Simulation summary

## α-cristobalite SiO₂(101) with a single-silanol density of 4.9 nm⁻², band of the bend of OH bonded to Al and Si (the higher in wavenumber of 2 such; one mode per cell) at the reacting site after the step O-SiMe3* + AlMe3 → O-AlMe2* + SiMe4 (earlier: SiMe3(NMe2) binds at O-H and loses NMe2 as HNMe2), 1.6 nm² cell
DFT-PBEsol results
remark: not checked against measurements; the product may have lower forms; rough, from few k-points
infrared band strength per cell, summed over the two in-plane axes: 87 km/mol